First-principles data

| formula | space group | method | remark | result |
|---|---|---|---|---|
| MgHgTe2 | No. 115 | r²SCAN+rVV10 and r²SCAN | signs depend on the cell's orientation | piezoelectric constant e15 -0.09 C m⁻²; piezoelectric constant e31 -0.16 C m⁻² |
| ZnCrSF5 | P1 | r²SCAN+U and HSE06 | signs depend on the cell's orientation | piezoelectric constant e11 -0.07 C m⁻²; piezoelectric constant e12 -0.18 C m⁻²; piezoelectric constant e13 -0.11 C m⁻²; piezoelectric constant e14 0.10 C m⁻²; piezoelectric constant e15 -0.02 C m⁻²; piezoelectric constant e16 0.09 C m⁻² |
| Ga2AlAsSe3 | No. 8 | r²SCAN+rVV10 and r²SCAN | signs depend on the cell's orientation | piezoelectric constant e11 0.15 C m⁻²; piezoelectric constant e12 0.09 C m⁻²; piezoelectric constant e13 -0.02 C m⁻²; piezoelectric constant e15 0.10 C m⁻²; piezoelectric constant e24 0.14 C m⁻²; piezoelectric constant e26 0.11 C m⁻² |
| HgCdTe2 | No. 8 | r²SCAN+rVV10 and r²SCAN | signs depend on the cell's orientation | piezoelectric constant e31 0.04 C m⁻²; piezoelectric constant e32 -0.09 C m⁻²; piezoelectric constant e33 0.05 C m⁻²; piezoelectric constant e35 -0.05 C m⁻² |